DFT results

[DD-PBE0 on HSE06 geometries] β-Ga2O3, vacant gallium site (Va_Ga), q = +2, S = 3/2, 4-fold coordinated Ga site with a mean O–Ga distance of 1.84 Å, approximate C1 symmetry (remark: a lower, rearranged state exists; the state is in doubt; the ground state is unsure): sum of Ga atomic spin populations = -0.05 electrons, sum of O atomic spin populations = 3.05 electrons
[HSE06 hybrid DFT] monoclinic InGaZnO4 in P2/m, #10, vanadium-for-gallium substitution, Ga and Zn arranged in rows, +1 charge state, total spin 1/2, symmetry close to Cs: sum of Ga atomic spin populations = 0.00 electrons, sum of In atomic spin populations = 0.01 electrons, sum of O atomic spin populations = 0.02 electrons, sum of V atomic spin populations = 0.97 electrons, sum of Zn atomic spin populations = 0.00 electrons
[PBEsol on HSE06 geometries] wurtzite GaN, pair made of a vacant gallium site and a germanium-for-gallium substitution (Va_Ga–Ge_Ga), +1 charge state, S = 3/2, symmetry close to C1 (remark: the ground state is unsure): sum of Ga atomic spin populations = 0.01 electrons, sum of Ge atomic spin populations = 0.00 electrons, sum of N atomic spin populations = 2.99 electrons